Simulation summary

monoclinic Zn$_{12}$Sr$_5$TlO$_{18}$ (space group Pm)
functional: DFT-HSE06
bandgap calculated with spin–orbit coupling (SOC): 2.34 eV
mass density: 6.34 g cm⁻³
signed distance to the hull of all other phases (positive above): 78 meV per atom

trigonal Cr$_6$CaTe$_{13}$O$_{36}$ (space group P3)
functional: DFT-HSE06
bandgap calculated with spin–orbit coupling (SOC): 3.78 eV

triclinic Zr$_7$AuMg$_{16}$O$_{32}$ (space group P$\bar{1}$)
functional: DFT-HSE06
bandgap calculated with spin–orbit coupling (SOC): 2.12 eV

tetragonal In$_4$AgLi$_3$S$_8$ (space group P$\bar{4}$)
functional: DFT-HSE06
bandgap calculated with spin–orbit coupling (SOC): 2.67 eV

monoclinic Nb$_3$Th$_2$AuO$_{12}$ (space group C2/c)
functional: DFT-HSE06
bandgap calculated with spin–orbit coupling (SOC): 3.08 eV

Cu6Cd6Al5GeS18 (space group P1)
functional: r²SCANh
bandgap calculated with spin–orbit coupling (SOC): 1.52 eV
signed distance to the hull of all other phases (positive above): 49 meV per atom

monoclinic Nb$_4$La$_{11}$TlO$_{28}$ (space group Pm)
functional: DFT-HSE06
bandgap calculated with spin–orbit coupling (SOC): 3.46 eV
mass density: 6.41 g cm⁻³
signed distance to the hull of all other phases (positive above): 21 meV per atom

monoclinic RhAl$_8$In$_8$Cu$_{15}$S$_{32}$ (space group P2)
functional: r²SCANh
bandgap calculated with spin–orbit coupling (SOC): 1.71 eV
mass density: 4.19 g cm⁻³
signed distance to the hull of all other phases (positive above): 26 meV per atom

cubic ZnBa$_8$B$_6$N$_{12}$ (space group Fd$\bar{3}$m)
functional: DFT-HSE06
bandgap calculated with spin–orbit coupling (SOC): 3.17 eV
mass density: 4.83 g cm⁻³
signed distance to the hull of all other phases (positive above): 52 meV per atom

orthorhombic Ga$_4$BiLi$_7$O$_{12}$ (space group Pmn2$_1$)
functional: DFT-HSE06
bandgap calculated with spin–orbit coupling (SOC): 3.23 eV

triclinic Ti$_8$RhGa$_7$O$_{28}$ (space group P1)
functional: DFT-r2SCAN
bandgap calculated with spin–orbit coupling (SOC): 1.56 eV

monoclinic SnGa$_8$Mg$_7$Se$_{12}$S$_8$ (space group Pc)
functional: HSE06+D3
bandgap calculated with spin–orbit coupling (SOC): 0.64 eV